DFT results

## tetragonal germanium disulfide (P42/nmc), carriers: holes
HSE06 with spin-orbit coupling where it matters, averaged at 300 K, over all directions results
average effective mass of holes with the HSE06 hybrid functional: 1.55 m_0

## tetragonal K6Mg3H4F8 (I-4m2), carriers: holes
HSE06 with spin-orbit coupling where it matters, averaged at 300 K, over all directions results
average effective mass of holes with the HSE06 hybrid functional: 1.30 m_0